Simulation summary

## amorphous HfO2 with 6.7 OH/nm², reaction HfI4 → HfI4* (between the inhibitors) at a full inhibitor layer of (dimethylamino)trimethylsilane (bound by SiMe3(NMe2) + H* → SiC3H9* + C2H7N; 2.5 per nm²), less one molecule per cell,, 1.19 nm² surface unit cell, gas-phase pressure of 10 Pa
transition-state theory on r²SCAN+rVV10 results
remark: not checked against measurements; a higher saddle may lie on the way; a lower path may exist; from a constrained structure, not a true saddle; one patch of a glass that a learned potential made; the top may be a constrained point on the way into the layer; with estimated vibrations
log10 of the net rate per site in s⁻¹, ignoring competing reactions (150 °C): 0.9
log10 of the net rate per site in s⁻¹, ignoring competing reactions (350 °C): 1.6

## bare W(110) surface, reaction HfCp2Cl2 → C10H9Cl2Hf* + H* (by C-H scission; HfCp2Cl2 = dichlorobis(cyclopentadienyl)hafnium) at a full inhibitor layer of aniline (bound by aniline → C6H6N* + ½ H2; 2.7 per nm²), 1.48 nm² surface unit cell, gas-phase pressure of 10 Pa
transition-state theory on r²SCAN+rVV10 results
remark: not checked against measurements; with estimated vibrations
Arrhenius activation energy of the reaction from the adsorbed state (250 °C): 1.46 eV
log10 of the prefactor of the reaction from the adsorbed state in s⁻¹ (250 °C): 12.0
log10 of the rate constant of the reaction from the adsorbed state in s⁻¹ (250 °C): -2.0
log10 of the reverse rate constant in s⁻¹ (250 °C): 2.5
log10 of the reaction probability per collision (250 °C): -11.9

## bare Cu(111) surface, reaction Cu(dmap)2 → C10H23CuN2O2* + H* (by C-H scission; Cu(dmap)2 = bis(1-dimethylamino-2-propoxo)copper), A = 1.48 nm² per cell
rev-vdW-DF2//r²SCAN+rVV10 results
remark: not checked against measurements
reaction energy (from the separated reactants to the adsorbed products, with the surface annealed): -1.85 eV

## bare (100) face of TiN, reaction [C4H9S]* + SiH3(NSi2H6) → NSi2H6* + [C4H9S]SiH3 at a full inhibitor layer of butanethiol (bound by BuSH → C4H9S* + ½ H2; 5.6 per nm²), less one molecule per cell,, A = 1.78 nm² per cell
rev-vdW-DF2//r²SCAN+rVV10 results
remark: not checked against measurements; a higher saddle may lie on the way; an unconfirmed saddle; its electronic state is in doubt; other bonds change too; the reference layer relaxed to a lower form
activation barrier (from the adsorbed state): 2.01 eV

## amorphous SiO2 slab terminated by 4.1 F per nm², reaction F* + MoOCl4 → Cl* + MoOFCl3, A = 1.45 nm² per cell
r²SCAN+rVV10 results
remark: one patch of a glass that a learned potential made; the slab has a lower form
Bader charge of the reacting Si atom at the transition state: 3.31 e
Bader charge of the reacting F atom at the transition state: -0.72 e
Bader charge of the reacting Mo atom at the transition state: 2.50 e
Bader charge of the reacting Cl atom at the transition state: -0.71 e

## amorphous Al2O3 with 7.2 OH/nm², reaction C6H15Si* + H2 → C6H16Si + H* at a full inhibitor layer of butyl(dimethylamino)dimethylsilane (bound by SiMe2(nBu)(NMe2) + H* → SiC6H15* + C2H7N; 2.7 per nm²), A = 1.11 nm² per cell
HSE06-D3(BJ)//r²SCAN+rVV10 results
remark: r2SCAN+rVV10 missed its lab check on layers' densities and losses; one patch of a glass that a learned potential made; the slab has a lower form
activation barrier (from the adsorbed state): 2.31 eV
transition-state energy (relative to the separated reactants): 2.23 eV
reaction energy (from the separated reactants to the adsorbed products): 0.93 eV
reaction energy (from the separated reactants to the separated products): 1.66 eV
desorption energy of the gaseous product: 0.74 eV

## bare Ru(0001) surface, reaction Cu(dmap)2 → C10H23CuN2O2* + H* (by C-H scission; Cu(dmap)2 = bis(1-dimethylamino-2-propoxo)copper), A = 1.57 nm² per cell
optB88-vdW//r²SCAN+rVV10 results
remark: r2SCAN+rVV10 missed its lab check on barriers; other bonds change too; the adsorbed molecule has a nearly broken bond
activation barrier (from the adsorbed state): 0.87 eV

## Si(100)-(2×1) surface with one OH and one H per dimer and all OH groups aligned on one side of the row, bis(cyclopentadienyl)ruthenium adsorbed, A = 1.18 nm² per cell
r²SCAN+rVV10 results
remark: not checked against measurements
molecular adsorption energy (negative if bound): -0.88 eV

## bare Mo(110) surface, Si(NCO)4 adsorbed on a full inhibitor layer of butanethiol (bound by BuSH → C4H9S* + ½ H2; 5.9 per nm²), less one molecule per cell,, A = 1.54 nm² per cell
transition-state theory on optB88-vdW//r²SCAN+rVV10 results
remark: not checked against measurements; with estimated vibrations
log10 of the rate constant of molecular desorption in s⁻¹ (150 °C): 10.5
log10 of the rate constant of molecular desorption in s⁻¹ (250 °C): 11.9
log10 of the rate constant of molecular desorption in s⁻¹ (350 °C): 12.9

## β-Si3N4(0001) with 6.0 OH and 6.0 NH per nm², carrying the product of O-H* + Mo(MeCp)(CO)2(NO) → O-Mo(CO)2(NO)* + MeCpH, reaction Mo(CO)2(NO)* + H2 → MoH(CO)2(NO)* + H* (with that H on an atom that held the fragment), A = 1.50 nm² per cell
ωB97M-V//r²SCAN+rVV10 results
remark: not checked against measurements; the precursor's own reaction is doubtful; the slab has a lower form
activation barrier (from the adsorbed state): 1.29 eV
transition-state energy (relative to the separated reactants): 0.96 eV
reaction energy (from the separated reactants to the adsorbed products): 0.49 eV